DFT results

ZnCr2SnO6 (space group R3) by r²SCAN+U → magnetic moment per atom 0.60 Bohr magnetons per atom